DFT results

formula	symmetry	system	theory	volume [Å³/atom]
Li₂GaAlO₄	C222₁	biaxial ε∥ = -1%, (001) plane	SevenNet-0+D3(BJ) (machine-learned potential)	10.8